crystal; case; method; remark; flat-lying to heaped or upright conversion energy [eV]
Re_5 cluster on α-cristobalite SiO₂(101) (2.4 OSiMe3/nm², 2.4 OH/nm²); no reaction with the surface; rev-vdW-DF2; "the same calculation in r2SCAN+rVV10 missed its lab check; may include a change of the surface itself; an atom lies within the surface; a lower flat form between the capping groups may have been missed; rests on an intact structure that is metastable against reacting with the surface; the flat form may be barely stable, or a saddle; the flat form isn't level"; -3.08
Ir_4 cluster on the clean m-WO₃(001) surface; no reaction with the surface; rev-vdW-DF2; the same calculation in r2SCAN+rVV10 missed its lab check; 0.99